{"compound": "bilayer of BiTeBr (Te-Bi-Br from the bottom) on BiTeBr (Br-Bi-Te from the bottom) in AcB CaB stacking", "system": "site letters run upward through the stack, cations lowercase and anions uppercase", "method": "optB86b-vdW", "remark": "not checked against measurements; sensitive to the choice of valence shells", "interlayer distance between facing atomic planes [angstrom]": 3.121}
{"compound": "parallel bilayer of GaSe-type AlTe in AbbA BccB stacking", "system": "site letters run upward through the stack, cations lowercase and anions uppercase", "method": "optB86b-vdW", "remark": "not checked against measurements; sensitive to the choice of valence shells", "interlayer distance between facing atomic planes [angstrom]": 3.474}
{"compound": "AbC AcB structure of the antiparallel (AP) bilayer with MgCl₂ above HfS₂", "system": "atomic planes listed from the bottom, A/B/C for anions, layers strained to share one in-plane unit cell", "method": "rev-vdW-DF2", "remark": "not checked against measurements", "interlayer distance between facing atomic planes [angstrom]": 3.062, "electrostatic potential difference (vacuum above minus vacuum below) [mV]": 92.0, "interlayer shear mode of rigid layers [cm⁻¹]": 18.4, "out-of-plane rigid-layer mode frequency [cm⁻¹]": 38.7}
{"compound": "2L AlS with GaSe-type layers in antiparallel orientation and AbbA CbbC registry", "system": "site letters run upward through the stack, cations lowercase and anions uppercase", "method": "r²SCAN+rVV10", "interlayer distance between facing atomic planes [angstrom]": 3.270, "interlayer shear mode of rigid layers [cm⁻¹]": 18.5, "out-of-plane rigid-layer mode frequency [cm⁻¹]": 37.2}
{"compound": "AbA BcB-stacked Janus bilayer WSSe (S-W-Se/Se-W-S)", "system": "biaxially strained by +2%, stacking written from the bottom layer up, anion sites capitalized", "method": "optB86b-vdW", "remark": "not checked against measurements; sensitive to the choice of valence shells", "interlayer distance between facing atomic planes [angstrom]": 3.218}
{"compound": "a parallel bilayer of WSi2N4 in AbBcBbA BcCaCcB stacking", "system": "under a vertical pressure of 4 GPa, sites lettered from the bottom, anions in capitals", "method": "DFT (LDA)", "remark": "not checked against measurements", "interlayer distance between facing atomic planes [angstrom]": 2.687, "electrostatic potential difference (vacuum above minus vacuum below) [mV]": 287.5, "interlayer shear mode of rigid layers [cm⁻¹]": 22.3, "out-of-plane rigid-layer mode frequency [cm⁻¹]": 41.5, "average electrostatic potential at the top-layer atoms relative to the bottom-layer atoms [mV]": 279.7}
{"compound": "SnSSe stacked AbC AcB on a HfSe₂ layer, its Se side down and S side up (Se-Sn-S)", "system": "atomic planes listed from the bottom, A/B/C for anions, layers strained to share one in-plane unit cell", "method": "r²SCAN+rVV10", "remark": "not checked against measurements", "interlayer distance between facing atomic planes [angstrom]": 3.151, "electrostatic potential difference (vacuum above minus vacuum below) [mV]": -262.8, "interlayer shear mode of rigid layers [cm⁻¹]": 14.9, "out-of-plane rigid-layer mode frequency [cm⁻¹]": 28.1, "2D electron density lost by the bottom layer to the top layer [×10¹² cm⁻²]": -0.13}
{"compound": "a bilayer of MoSSe (Se-Mo-S from the bottom) on MoSSe (S-Mo-Se from the bottom) in AbA BcB stacking", "system": "at -4% biaxial strain, sites lettered from the bottom, anions in capitals", "method": "optB86b-vdW", "remark": "not checked against measurements; sensitive to the choice of valence shells", "interlayer distance between facing atomic planes [angstrom]": 3.291}
{"compound": "bilayer of MoSiGeN4 (N-Si-N-Mo-N-Ge-N from the bottom) on WSi2N4 in AbBcBbA BcCaCcB stacking", "system": "atomic planes listed from the bottom, A/B/C for anions, layers strained to share one in-plane unit cell", "method": "optB86b-vdW", "remark": "not checked against measurements", "interlayer distance between facing atomic planes [angstrom]": 2.987, "electrostatic potential difference (vacuum above minus vacuum below) [mV]": -414.1, "interlayer shear mode of rigid layers [cm⁻¹]": 15.9, "out-of-plane rigid-layer mode frequency [cm⁻¹]": 28.7}
{"compound": "bilayer of GaSe-type Ga2SSe (S-Ga-Ga-Se from the bottom) on H-MoTe2 in AbA BccB stacking", "system": "atomic planes listed from the bottom, A/B/C for anions, layers strained to share one in-plane unit cell", "method": "r²SCAN+rVV10", "remark": "not checked against measurements", "interlayer distance between facing atomic planes [angstrom]": 3.364, "electrostatic potential difference (vacuum above minus vacuum below) [mV]": 220.5, "interlayer shear mode of rigid layers [cm⁻¹]": 15.0, "out-of-plane rigid-layer mode frequency [cm⁻¹]": 25.2, "2D electron density lost by the bottom layer to the top layer [×10¹² cm⁻²]": 0.54}
{"compound": "bilayer of α-In2Se3-type In2Te3 (fourfold side up) on α-In2Se3-type In2Te3 (fourfold side down) in AbBcA AbCcA stacking", "system": "site letters run upward through the stack, cations lowercase and anions uppercase", "method": "rev-vdW-DF2", "remark": "not checked against measurements; a layer's own planes slip at some shifts, so it may keep its form only by symmetry; sensitive to the choice of valence shells", "interlayer distance between facing atomic planes [angstrom]": 4.064}
{"compound": "PtSSe stacked AbC AcB on a PtS₂ layer, its S side down and Se side up (S-Pt-Se)", "system": "atomic planes listed from the bottom, A/B/C for anions, layers strained to share one in-plane unit cell", "method": "rev-vdW-DF2", "remark": "not checked against measurements; sensitive to the choice of valence shells", "interlayer distance between facing atomic planes [angstrom]": 2.738}